Simulation summary

formula	system	functional	remark	result
Rh(cyclo[C(CH2)CHCHCHCH])(chd) adsorbed on Rh(111)	chd: 1,3-cyclohexadiene	RPBE//rev-vdW-DF2	the same calculation in rev-vdW-DF2 missed its lab check	formation energy (against Rh(s), CH4(g) and H2(g)) 14.44 eV
SiClF2 adsorbate on Mo3Si(110), Si-terminated	-	rev-vdW-DF2	this method missed its lab check	formation energy (against HF(g), SiH4(g), HCl(g) and H2(g)) -4.47 eV
Co(cyclo[CCHCHCHCH]) adsorbed on Co/Si-terminated CoSi(100) precovered with 15.4 Si per nm²	1.17 nm² cell	optB88-vdW//rev-vdW-DF2	the same calculation in rev-vdW-DF2 missed its lab check on clean surfaces; the surface itself rearranges	formation energy (against Co(s), CH4(g) and H2(g)) 4.46 eV; change in adsorption energy from the clean surface (positive if weaker) -0.70 eV
H adatom on Al/Ni-terminated NiAl(110) at an initial Cl coverage of 8.5 nm⁻²	0.94 nm² cell	r²SCAN+rVV10//rev-vdW-DF2	the same calculation in rev-vdW-DF2 missed its lab check on clean surfaces	formation energy (against H2(g)) 0.20 eV; change in adsorption energy from the clean surface (positive if weaker) 0.65 eV
interstitially incorporated H2 molecule in amorphous indium-gallium oxide (In:Ga molar ratio of 2:1)	mean over sites beside voids, Fermi level at the conduction band minimum, against H2 gas	r2SCAN	a learned potential made the glass; not checked against measurements	formation energy (charge 0, where H2 stays whole) 0.27 eV
adsorbed SiOC(CH3)(CHC(CH3)(O)) on Ir(211)	-	r²SCAN+rVV10//rev-vdW-DF2	the same calculation in rev-vdW-DF2 missed its lab check	formation energy (against CH4(g), H2O(g), SiH4(g) and H2(g)) 0.54 eV
cyclo[CH2CH2CHCHCH]* on Si-terminated C54-TiSi2(111)	-	r²SCAN+rVV10//rev-vdW-DF2	the same calculation in rev-vdW-DF2 missed its lab check	formation energy (against CH4(g) and H2(g)) 5.31 eV
oxygen vacancy (V_O) close to the interface between amorphous Al2O3 and amorphous In3GaZn2O8	1.4 Å into the amorphous In3GaZn2O8 from interface 2, at a site bonded to 1 Ga + 2 In + 1 Zn, Fermi level at the VBM of amorphous In3GaZn2O8, against O2 molecules	r2SCAN	one site in one model; not converged with the cell's size; not checked against measurements	formation energy (charge +1) 2.99 eV; formation energy (charge 0) 4.04 eV
substitutional fluorine impurity (F_O) in low-density (5.24 g cm⁻³) amorphous InGaZnO4	at an O site originally bonded to Zn at 1.86 Å, Zn at 1.89 Å, In at 2.05 Å, Fermi level at the conduction band minimum, against ½F2 and ½O2	DD-PBE0	a learned potential made the glass; not checked against measurements; one site in one model; includes a lasting rearrangement of the glass	formation energy (charge -1) -0.07 eV
Ru(CH3C(O)CHC(CH2)O)(acac)2 adsorbed on Ru(0001) precovered with 15.7 Si per nm²	1.59 nm² cell, acac: acetylacetonate	rev-vdW-DF2	this method missed its lab check on clean surfaces; the search may have missed a lower arrangement of the layer	formation energy (against Ru(s), CH4(g), H2O(g) and H2(g)) 13.85 eV
Ir(acac)(CO) adsorbed on Al/Ir-terminated IrAl(110)	acac: acetylacetonate	optB88-vdW//rev-vdW-DF2	the same calculation in rev-vdW-DF2 missed its lab check	formation energy (against Ir(s), CH4(g), H2O(g) and H2(g)) 5.66 eV
Cu(CH3N(CH3)CH2C(CH3)O) surface species on the (111) facet of Cu	-	rev-vdW-DF2	this method missed its lab check	formation energy (against Cu(s), CH4(g), H2O(g), NH3(g) and H2(g)) 4.73 eV